Simulation summary

With PBE+D3(BJ), we obtain for HfZrTiSe<sub>6</sub> (No. 8) a formation enthalpy of -1.3 eV atom⁻¹.
With DFT-LDA, we obtain for MgCd2Zn3O6 (R3) (remark: doubtful: it includes the strain energy of another functional's geometry) a formation enthalpy of -1.7 eV atom⁻¹.